Calculated properties

| Compound | Symmetry | Functional | Remark | Result |
|---|---|---|---|---|
| CuSn4S8 | F-43m | Meep, on r2SCAN | - | extinction ratio of the wire grid at 248 nm 46.1 dB; wire-grid transmittance T at λ = 248 nm 38 % |
| KSmS2 | R-3m | Boltzmann equation in r2SCAN | - | wave-like tunneling fraction of the lattice thermal conductivity at 300 K from the Boltzmann transport equation with r2SCAN 1.90 %; κL anisotropy (max/min) at 300 K from the r²SCAN phonon BTE 2.18; smallest principal value of the lattice thermal conductivity tensor at 300 K from the Boltzmann transport equation with r²SCAN 2.28 W/m-K; average relative linewidth ⟨Γ/ω⟩ at 300 K from the r2SCAN phonon Boltzmann equation 1.74 %; direction-averaged lattice contribution to the thermal conductivity at 300 K from Boltzmann transport theory at the r2SCAN level 4.07 W/m-K; average lattice thermal conductivity at 300 K for a grain size of 20 nm (r2SCAN) 1.9 W/m-K |
| β-chromic phosphate | - | r2SCAN+U | with a gain too small to trust | twist rate of the spin spiral 247 ° per nm; spin-spiral period 15 Å; deviation from collinearity of the nearest mutually rotated spins in the spin spiral 64 deg |
| ZnBeSe2 | I-42d | HSEsol | without LO-TO splitting | maximum zone-center phonon frequency (no LO-TO splitting) 535 cm^-1 |